* free-standing (010) nanosheet of β-Ga2O3 (C2/m) containing 10 layers of cations, nitrogen incorporated at both surfaces, 2 × (2 N replacing 3 O) per side in each 69 Å² surface cell, axes of the 12.2 × 3.0 × 5.8 Å cell: r2SCAN+rVV10 (remark: not checked against measurements; it may have no barrier to the lower form; only metastable) mean bond length in cation layer 7 (counted from the face with the higher vacuum level) 1.925 Å, mean bond length in cation layer 8 (counted from the face with the higher vacuum level) 1.912 Å, mean bond length in cation layer 9 (counted from the face with the higher vacuum level) 1.945 Å, mean bond length in cation layer 10 (counted from the face with the higher vacuum level) 1.899 Å
* monoclinic hafnium oxide, Si-Si pair (Si_Hf–Si_Hf), net spin moment: 0 μB for charge 0, 1 μB for charge -1: HISS (remark: one charge is never the lowest (negative U); such values missed their lab check) relaxation energy (charge 0, from the geometry of charge -1) 2.68 eV
* P42/nmc-phase HfO2 whose cation sites are 3.12% La and whose anion sites are 1.56% H, zero stress, one Hf31LaO63H special quasirandom structure (SQS): LDA (remark: the same calculation in r2SCAN+rVV10 missed its lab check) energy relative to the polar Pca21 phase 69.7 meV per formula unit
* amorphous indium zinc oxide with an atomic In:Zn ratio of 1:3, O atom (bonded to 1 In and 2 Zn; 2.73 Å from the defect) at interstitial H (charge -1; as H on metal; nearest metals Zn at 1.6 Å, Zn at 1.7 Å, Zn at 2.7 Å, In at 2.9 Å and Zn at 3.2 Å): LAK on r2SCAN geometries (remark: such values missed their lab check; a learned potential made the glass; usually not the lowest form at this charge; includes a lasting rearrangement of the glass) quadrupole coupling C_Q of ¹⁷O -3.13 MHz
* Cl-doped wurtzite CdS (P6₃mc) with Cl on 1.39% of the S sites (2.8×10²⁰ cm⁻³), periodic impurity array (q = 0), undoped r2SCAN+rVV10 latt. params., w/o SOC: TASK on r2SCAN geometries (remark: not checked against measurements) Fermi level above the conduction band edge 0.566 eV
* amorphous gallium zinc oxide with an atomic Ga:Zn ratio of 1:2, Ga atom (neighbours O at 1.82, 1.89 and 1.90 Å; H at 1.56 Å; nearest metal Zn at 2.83 Å; 1.56 Å from the defect) at interstitial H (charge -1; as H on metal; nearest metals Ga at 1.6 Å, Ga at 2.4 Å, Zn at 3.0 Å, Zn at 3.2 Å and Zn at 3.3 Å): r2SCAN ΔSCF (remark: not checked against measurements; a learned potential made the glass; usually not the lowest form at this charge; includes a lasting rearrangement of the glass; without the cell's charged background, about 0.2 eV higher per unit of positive charge) core-level Ga 2p binding-energy shift (relative to its element's mean in the defect-free film) -0.21 eV
* In(OH)2(H2O)-AsH2 + H2O2 reaction in water (In–As bond oxidation, cluster model of InAs), 4 more waters included explicitly, 1 mol dm⁻³ etchant, oxidation proceeds stepwise: B3LYP-D4/C-PCM (remark: this method missed its lab check; B3LYP-D4 and ωB97M-V disagree, so the saddle may be misplaced; the metal has fewer neighbors than in many solids, so may react far more easily than its film; the metal may hold too few waters; ωB97M-V's barriers on metals are below measured ones) Gibbs energy rise at 25 °C (between the two points that set ωB97M-V's barrier) 92.9 kJ/mol
* β-Si3N4(0001) with 6.0 NH2 and 6.0 NH per nm², etch step (*N)2(*NH)Si(CH3) + HF(g) + H2O(g) → (*N)2SiF(CH3)···*NH2 + H2O(g) (HF adding across the Si-N back bond (to *NH), with H2O as the proton's relay), 1.50 nm² cell: rev-vdW-DF2//r2SCAN+rVV10 (remark: r2SCAN+rVV10 missed its lab check on barriers; a proton is already shared or passed in the adsorbed state) activation barrier (from the adsorbed state) 1.35 eV
* clean monoclinic ZrO2(-111) slab, surface Zr atom (bonded to 6 O, and to O of the adsorbate; 1.3 Å below the adsorbate-free surface's top heavy atom) beside intact adsorbed CF3COOH, at a coverage of 0.75/nm²: HSE06 ΔSCF on r2SCAN+rVV10 geometries (remark: its lab check passed, but had no case like this; its calibration, in a metal, may not carry over; at best metastable, as a reacted form is lower; a bond of the surface opens; less sure for a transition metal in a compound) core-level Zr 3d5/2 binding energy (from the vacuum level of the adsorbate-free surface, calibrated to one measured line) 186.93 eV
* TiO2 in non-crystalline form, reaction Ti-O + H2S → Ti-SH + H-O of one molecule with one Ti-O bond, one representative bond, d(Ti–O) = 2.17 Å, forming ∠Ti–O–Ti = 102° and 112°, attacked Ti bound to 6 O, leaving O to 3 Ti: PBE0-D3(BJ) on r2SCAN+rVV10 geometries (remark: a learned potential made the glass; the attacked bond doesn't fully break) calculated gap of the cell at Γ (at the transition state) 4.20 eV, calculated gap of the cell at Γ (in the product) 4.00 eV
* amorphous indium zinc oxide with an atomic In:Zn ratio of 5:1, O atom (bonded to 3 In; 3.25 Å from the defect) at interstitial H (charge +1; as a hydroxyl; nearest metals In at 2.6 Å, In at 2.8 Å, In at 2.9 Å, In at 2.9 Å and In at 3.1 Å): LAK on r2SCAN geometries (remark: such values missed their lab check; a learned potential made the glass) quadrupole coupling C_Q of ¹⁷O 3.55 MHz
* amorphous HfO2 on amorphous InGa3Zn2O8, O atom (bonded to 1 Ga at 1.90 Å, 1 Zn at 1.99 Å and 1 Hf at 2.03 Å; 3.1 Å from the defect's centre; 0.2 Å into the amorphous InGa3Zn2O8 from the interface) at a Ga vacancy with added 3 H (charge 0; 2.5 Å into the amorphous InGa3Zn2O8 from the interface) in a stack: HSE06 ΔSCF (remark: atoms' shifts narrowly missed their lab check; one small model of the interface) core-level O 1s binding-energy shift (relative to the same atom without the defect) 0.07 eV
* hydroxylated α-cristobalite SiO2(101) (single silanols, 4.9 OH/nm²), band of the antisymmetric N-C stretch of CH3 bonded to N (mixed with the rock of CH3 bonded to N; the higher in wavenumber of 2 such; one mode per cell) at the reacting site after the step O-HfCl3* + Me2NNH2 → O-HfCl2(NHNMe2)* + HCl (earlier: HfCl4 binds at O-H and loses Cl as HCl), lateral cell size 1.6 nm²: rev-vdW-DF2 (remark: not checked against measurements; the product may have lower forms) infrared intensity (per cell, field normal to the surface) 1.0 km/mol
* Bi3SbTe6 (R-3m, no. 166), substitutional H impurity at the Te site (H_Te), ordered alloy, 6c site with 3 Bi nearest neighbors at an average distance of 3.07 Å: r2SCAN+rVV10 distance from the H atom to its nearest neighbour, Bi (charge +1) 1.93 Å, displacement of the H atom from the lattice site (charge +1) 1.19 Å, distance from the H atom to its nearest neighbour, Bi (charge -3) 1.85 Å, displacement of the H atom from the lattice site (charge -3) 1.52 Å
* Si interstitial near the SiO2/Si3N4 interface, a-Si3N4 at 6.6 Å from interface 2, charge state +4: 4 N, charge state -2: 1 H + 2 N + 1 Si: TASK (remark: one site in one model; a metastable level in HSE06; its rebonding leaves an atom further out short of a bond; the defect moves or rebonds away from this site; not converged with the cell's size; the same calculation in HSE06 missed its lab check) transition level above valence band of amorphous Si3N4 (+2/+1) 1.64 eV, transition level above valence band of amorphous Si3N4 (+1/0) 1.46 eV
* uncovered Ni(111) surface, etch step CH3F(g) → CH3 (on 3 Ni) + F (on 3 Ni) (CH3F breaking its C-F bond), lateral cell area of 0.83 nm²: transition-state theory on RPBE//r2SCAN+rVV10 (remark: not checked against measurements) log10 of the rate of crossing the barrier in s⁻¹ (from the gas at 1 Torr, per free site, 25 °C) -21.3, log10 of the rate of crossing the barrier in s⁻¹ (from the gas at 1 Torr, per free site, 250 °C) -10.5, log10 of the rate of crossing the barrier in s⁻¹ (from the gas at 1 Torr, per free site, 600 °C) -4.4
* Ge (Fd-3m) with Mg on 1.56% of the Ge sites (6.8×10²⁰ cm⁻³), periodic array of neutral dopants, at the undoped r2SCAN lattice, conduction band edge taken at L: r²SCAN (remark: the same calculation in HSE06 missed its lab check) change from spin-orbit coupling in the optical effective mass (undoped host with as many holes in rigid bands) 9 %
* amorphous indium gallium oxide with an atomic In:Ga ratio of 2:1, O atom (bonded to 3 In and 2 Ga; 3.26 Å from the defect) at an O vacancy holding one H (charge -1; as H on metal; the missing O was bonded to 2 In and 2 Ga; nearest metals In at 1.9 Å, Ga at 1.9 Å, Ga at 2.1 Å, In at 2.6 Å and Ga at 3.5 Å): r²SCAN (remark: such values missed their lab check; a learned potential made the glass; metals trap two of the electrons, and in HSE06 such forms are almost never as stable as charge +1) quadrupole coupling C_Q of ¹⁷O 2.05 MHz, field-gradient asymmetry η 0.64
* amorphous indium gallium oxide with an atomic In:Ga ratio of 1:2, O atom (of a hydroxyl; neighbours Ga at 1.90 Å (which has 3 O), Ga at 1.94 Å (5 O); H at 0.973 Å; 0.97 Å from the defect) at interstitial H (charge -1; as a hydroxyl; nearest metals Ga at 2.5 Å, Ga at 2.6 Å, In at 2.8 Å, In at 3.0 Å and In at 3.1 Å): HSE06 on r2SCAN geometries (remark: such values missed their lab check; a learned potential made the glass; metals trap two of the electrons, and in HSE06 such forms are almost never as stable as charge +1; includes a lasting rearrangement of the glass; the sign means little, as η is near 1) quadrupole coupling C_Q of ¹⁷O 7.10 MHz, field-gradient asymmetry η 0.94
* HF2⁻-induced splitting of the Ta–N bond in the oxidized tantalum nitride surface model TaO(OH)2-NHTaO(OH)2 under aqueous conditions, with 3 extra explicit water molecules and 1 M etchant, route where the new group first attaches to the metal: PBE0-D3(BJ)/SMD//B3LYP-D4 (remark: this method missed its lab check; the change with temperature is unreliable; the metal has fewer neighbors than in many solids, so may react far more easily than its film; the metal may hold too few waters; ωB97M-V's barriers on metals are below measured ones; forms with a further bridge, which can be much lower, were left out) log10 of the Eyring rate per bond in s⁻¹ (80 °C, 1 mol/L of etchant) 6.5
* aluminum nitride, substitutional Cr impurity at the Al site (Cr_Al), charge 0, spin 3/2, about Cs symmetry, nucleus: Al with 4 N at 1.88 to 1.89 Å, 3.05 Å from the atom with the most spin: HSE quadrupole coupling eQVzz/h of ²⁷Al 2.10 MHz, field-gradient asymmetry η 0.38, net spin on the atom (in its Voronoi cell) 0.003 electrons, net s spin on the atom (in its PAW sphere) 0.002 electrons, net p spin on the atom (in its PAW sphere) 0.002 electrons, net d spin on the atom (in its PAW sphere) 0.001 electrons
* diamond (carbon), Be-Ge pair (Be_C–Ge_C), charge -1, spin 1/2, about C3v symmetry, nucleus: Ge with 3 C at 1.80 Å and 1 Be at 1.88 Å, part of the defect and with the most spin: HSE quadrupole coupling eQVzz/h of ⁷³Ge 7.98 MHz, field-gradient asymmetry η 0.00, net spin on the atom (in its Voronoi cell) 0.275 electrons, net s spin on the atom (in its PAW sphere) 0.082 electrons, net p spin on the atom (in its PAW sphere) 0.240 electrons
* near-interfacial O_i defect in an a-HfO2/a-InGaZn4O7 stack, 0.5 Å from interface 1 in a-InGaZn4O7, bonded to 2 O for q = +2 and to 2 Hf + 1 Zn for q = -2: TASK (remark: one site in one model; one charge is only metastable; the glass itself may hold the carrier; the defect moves or rebonds away from this site; its depth differs with its charge; the same calculation in HSE06 missed its lab check) transition level above valence band of amorphous InGaZn4O7 (+1/0) -0.28 eV
* reaction MoO2(acac)2* → MoO2(CH3C(O)CHC(CH2)O)(acac)* + H* on Mo(321) precovered with 5.4 CO per nm², 1.67 nm² cell, acac: acetylacetonate: r2SCAN+rVV10//rev-vdW-DF2 (remark: the same calculation in rev-vdW-DF2 missed its lab check on clean surfaces' barriers; the surface itself rearranges; the layer rearranges into a higher form than its reference, and a lower one may exist; the clean surface was searched harder than the layer; it binds differently on the clean surface) energy of the transition state less that on the clean surface, both relative to the gas 3.04 eV